ωB97X-D3(BJ) predicts that gaseous InCl2(hfac) (name: dichloro(hexafluoroacetylacetonato)indium) has a Hirshfeld atomic charge of In of 0.67 e, a Hirshfeld (stockholder) charge of each Cl atom of -0.24 e and a net Hirshfeld charge on the coordinated hfac of -0.19 e.